hexagonal La2O3 (P-3m1), Zr on La's site next to a vacancy of O, charge +2, spin 1/2, on the O site with 4 La at a mean 2.39 Å, about C3v symmetry, nucleus: La with 7 O at 2.37 to 2.72 Å, 3.92 Å from the atom with the most spin, mean of 3 alike by DD-PBE0 on HSE06 geometries (remark: hardly checked against measurements for such a metal; the orbital term is left out, and may be large; the isotropic part lacks core polarization) -> isotropic part of the ¹³⁹La hyperfine tensor 18.1 MHz, anisotropic ¹³⁹La hyperfine coupling constant b (A∥ = a + 2b) 0.33 MHz